Computed values

MgPd5Al4(110) (space group P4/mmm), 6.4 Å thin film by PBEsol -> electron work function 4.7 eV
Pd8AuSn2 (space group Immm) by rev-vdW-DF2 -> electronic DOS in a window of about ±0.4 eV centered on the Fermi energy 0.478 states/eV per atom
ZrTiTe4 (space group P2/m), vanadium on the Zr site, 1 out of 4 by r2SCAN -> electronic DOS in a window of about ±0.4 eV centered on the Fermi energy 0.376 states/eV per atom, spin polarisation in the vicinity of the Fermi level 29.09 %, net magnetic moment of the simulation cell (spin only) 2.287 Bohr magnetons, largest single-site spin moment (m_max) 2.125 Bohr magnetons
TiMo5IrAg (space group Pmm2), Mg substituting for Ag, 1 in 4 by r²SCAN+SOC -> substitutional energy -0.5 eV
Mn2CoPtNi8 (space group P2/m), Al on the Ni site (site 2 of 5), x_Al = 12.5% by PBEsol+SOC -> electronic DOS in a window of about ±0.4 eV centered on the Fermi energy 1.220 states/eV per atom, net magnetic moment of the simulation cell (spin only) 10.84 Bohr magnetons, largest single-site spin moment (m_max) 3.187 Bohr magnetons, maximum on-site orbital magnetic moment (absolute value) 0.078 Bohr magnetons
Mg2Cd3STe4(11-20) (space group R3m), 8.9 Å thin film by HSE06 -> VBM depth below vacuum 6.0 eV
AuCu2Zn(100) (space group I4/mmm), 7.5 Å thin film by LDA (remark: doubtful: it includes the strain energy of another functional's geometry) -> surface energy 1.8 J/m2
Ta2MoZn (space group P4/mmm), In on the Zn site, 1 out of 8 by r2SCAN -> a-axis length 3.285 angstrom, length of lattice vector c 6.131 angstrom, average bond length at the dopant site (14 nearest neighbors) 3.008 angstrom, relative change in volume per atom 1.388 %
Ca2HfZrSb4 (space group P2/m) by r²SCAN+SOC -> electronic DOS in a window of about ±0.4 eV centered on the Fermi energy 0.214 states/eV per atom
Cs2HfBr5I (space group I4mm) by LDA (remark: doubtful: it includes the strain energy of another functional's geometry) -> formation energy -1.9 eV atom⁻¹
BaCa2Zn2Ga2 (space group R-3m) by PBEsol -> electronic DOS in a window of about ±0.4 eV centered on the Fermi energy 0.537 states/eV per atom
WTiSi2 (space group Pmn2_1) by PBEsol -> formation energy -0.5 eV atom⁻¹
FeCo5Ga6 (space group C2/m) by r²SCAN+SOC -> electronic DOS in a window of about ±0.4 eV centered on the Fermi energy 0.398 states/eV per atom
SiO2 (space group Ibam), Sn substituting for Si (site 2 of 2), 1 in 12 by r2SCAN -> calculated maximum bandgap in the neighbourhood of the Fermi energy 4.932 eV, calculated energy gap between occupied and unoccupied states 4.932 eV [experimental value: undoped SiO2 (phase not stated): band gap = 9.0 eV (indirect)]
CoCuInBi (space group Pmc21), (010) surface, 16.4 Å film by vdW-DF2 (remark: doubtful: it includes the strain energy of another functional's geometry) -> surface energy 0.1 J/m2
Ta2Cr (space group I4/mmm) by LDA -> electronic DOS in a window of about ±0.2 eV centered on the Fermi energy 1.157 states/eV per atom, average Fermi velocity 3.811 10⁵ m/s
Ba2PbSrO4 (space group Cmmm) by HSE06 -> effective mass of electrons 0.56 mₑ
Ni5Ga6(001) (space group Immm), 11.9 Å thin film by PBEsol -> electron work function 4.8 eV
Hf5TiN6 (space group P2/m), Cl on the N site (site 4 of 4), 1 out of 12 by BEEF-vdW -> electronic DOS in a window of about ±0.4 eV centered on the Fermi energy 0.357 states/eV per atom
ScAg2In (space group Fm-3m), Au on the Ag site, 1 out of 16 by r2SCAN -> substitutional energy -0.8 eV
beta1-Cu3Al by AM05 -> electronic DOS in a window of about ±0.4 eV centered on the Fermi energy 0.269 states/eV per atom
NaAlSi(100) (space group P4/nmm), 12.3 Å thin film by r2SCAN -> mean nearest-neighbor separation 2.700 angstrom, slab thickness d between the centres of the outermost atoms 10.29 angstrom, shortest interatomic distance d_min 2.428 angstrom
Hf2ZrFe9 (space group R-3m), neutral Fe monovacancy (site 2 of 3), 36-atom supercell, referenced to the pure elements by r2SCAN (remark: doubtful: it includes the strain energy of another functional's geometry) -> energy of formation 1.8 eV
Ca2LaNbO6 (space group Pc), P on the O site (site 6 of 6), 1 out of 24 by r2SCAN -> substitutional energy 6.8 eV
Ti4P3 (space group I-43d), neutral N interstitial, cell size N_atoms = 28 by r2SCAN -> electronic DOS in a window of about ±0.4 eV centered on the Fermi energy 0.611 states/eV per atom
HfAuAl (space group P31m), neutral Al on the Hf site, 27-atom supercell, referenced to the pure elements by r2SCAN -> energy of formation 1.0 eV
Ti5Ru4Cu (space group P4/m), neutral Ru monovacancy, cell size N_atoms = 30 by HSEsol -> electronic DOS in a window of about ±0.4 eV centered on the Fermi energy 0.473 states/eV per atom
Ag5Cu3(100) (space group I4mm), 7.9 Å thin film by r2SCAN -> mean nearest-neighbor separation 2.588 angstrom, slab thickness d between the centres of the outermost atoms 6.221 angstrom, shortest interatomic distance d_min 2.422 angstrom
YbCuBi(10-10) (space group P6_3mc), 15.9 Å thin film by rev-vdW-DF2 -> electron work function 4.2 eV
Hf2Au8Zn (space group Immm) by r2SCAN -> V/N 18 Å^3/atom
sodium metathioborate (space group R-3c), Sb on the S site (2-fold site), 1 out of 24 by vdW-DF-C09 -> net magnetic moment of the simulation cell (spin only) 1 Bohr magnetons, largest single-site spin moment (m_max) 0.581 Bohr magnetons
Hf3Zr3GaSb2(10-10) (space group P-62m), 19.5 Å thin film by HSE06 -> electron work function 3.6 eV